| Compound | System | Theory | Remark | ε(+1/0) − E_VBM, 4H-SiC [eV] |
|---|---|---|---|---|
| Si on C's site near the interface of SiO2 on 4H-SiC(11-20) | 6.8 Å into the 4H-SiC from interface 1, at a site bonded to 4 Si | HISS | one site in one model; the same calculation in HSE06 missed its lab check | 0.42 |
| extra oxygen atom in an interstitial position near the Al2O3/SiC(0001) boundary (4H polytype) | 0.4 Å into the amorphous Al2O3 from interface 2, the C face, (000-1), of 4H-SiC against Al2O3, bonded to 1 C + 2 Si at charge +2, bonded to 1 Al + 1 C at charge -2 | DFT-r2SCAN | one site in one model; one charge is only metastable; the same calculation in HSE06 missed its lab check | -0.68 |